First-principles data

r²SCAN predicts that TiTa2NbFe8Sn4 [P4/mmm] has a shear modulus of elasticity of 90 GPa and a Young's modulus of 225 GPa.

r²SCAN predicts that HgTeO2F2 [#63] has a magnetization M of 0.00 Bohr magnetons per atom.